Calculated properties

At the LC-ωPBE-D3(BJ)/SMD//B3LYP-D4 level, Si-Si scission by H2O(l) (Si model cluster: Si(SiH$_{3}$)$_{2}$F-SiH$_{3}$) (3 further explicit waters, in pure water, associative path) (remark: this method missed its lab check) shows a free energy of activation ΔG$_{act}$ (25 °C, max. rise from reactants or any prior minimum) of 113.8 kJ/mol and a log10(k$_{Eyring}$/s⁻¹) per bond at 25 °C in pure water of -7.1. According to scalar-relativistic MP2, a free pair of neutral silicon and selenium atoms (lowest electronic state found, relative to the separate atoms) (remark: not checked against measurements) has a pair potential V(r) at r = 0.5 Å of 968.5 eV, a pair potential V(r) at r = 0.6 Å of 550.3 eV, a pair potential V(r) at r = 0.7 Å of 316.3 eV, a pair potential V(r) at r = 0.8 Å of 192.3 eV, a pair potential V(r) at r = 0.9 Å of 123.0 eV and a pair potential V(r) at r = 1 Å of 80.92 eV.